DFT results

MS-PBEl run on Sc3AsTe3 (P21/m) finished: calculated bandgap energy = 0.0 eV
DFT-HSE06 run on RuZnSn4 (I4/mcm), neutral Zn vacancy, 24-atom cell (remark: doubtful) finished: average DOS within approximately ±0.4 eV of the Fermi level = 0.203 states/eV per atom
rVV10 run on TcBr3 (Pmmn), tungsten dopant on a technetium site, 12.5% W finished: average DOS within approximately ±0.4 eV of the Fermi level = 0.939 states/eV per atom
SevenNet-l3i5 (machine-learned potential) run on Ru4Ni3PtAl8 (I4/mmm) finished: incompressibility = 187 GPa
HISS run on LaTeO4F (C2/m) finished: electron band mass = 0.84 m_0
DFT-HSE06 run on Cs2CeI6(111) surface (Fm-3m), 13.6 Å film finished: calculated direct band gap = 1.975 eV
DFT-PBEsol run on Co3Zn2Ge2 (R-3m), (0001) surface, 6.4 Å film finished: surface energy per unit area = 1.6 J m⁻²
DFT-HSE06 run on HfCo2P2 (P-3m1), (10-11) surface, 13.9 Å film (remark: doubtful: it includes the strain energy of another functional's geometry) finished: surface energy per unit area = 1.5 J m⁻²
DFT-HSE06 run on Cs5H4Br (C2/m), neutral H vacancy (site 2 of 2), 30-atom cell, from the pure elements (remark: doubtful: it includes the strain energy of another functional's geometry) finished: formation enthalpy = 0.8 eV
DFT (LDA) run on Fe2PtAu, film with its surfaces parallel to the (110) planes, about 8 Å thick finished: average DOS within approximately ±0.2 eV of the Fermi level = 0.947 states/eV per atom, spin polarization near the Fermi level = -52.25 %, largest local magnetic moment (spin contribution) = 2.937 Bohr magnetons
DFT-PBEsol run on CdCN2 (R-3m), (11-20) surface, 12.3 Å film finished: conduction band minimum below the vacuum level = 2.8 eV
DFT-r2SCAN run on Mg2GeO4 (Fddd), neutral oxygen vacancy defect, 28-atom cell finished: calculated largest gap near EF = 3.350 eV, calculated electronic gap between occupied and empty levels = 3.350 eV [lab value: Mg2GeO4 (spinel, Fd-3m): optical gap = 5.1 eV (film, spectroscopic ellipsometry)]
optB88-vdW run on Mg2YAs2 (P-3m1) finished: average DOS within approximately ±0.2 eV of the Fermi level = 0.350 states/eV per atom
AM05 run on PtAu3 (Pmm2), Pd substituting for Au (site 1 of 3), 1 in 24 finished: average DOS within approximately ±0.4 eV of the Fermi level = 0.470 states/eV per atom
v2-sregTM run on Pd5BiAs (P4/mmm), neutral arsenic on the bismuth site, 28-atom cell finished: average DOS within approximately ±0.4 eV of the Fermi level = 0.534 states/eV per atom
DFT-HSE06 run on Zr2Ni2GeSb (Fdd2), tantalum dopant on a zirconium site, 1 in 8 finished: average DOS within approximately ±0.4 eV of the Fermi level = 0.342 states/eV per atom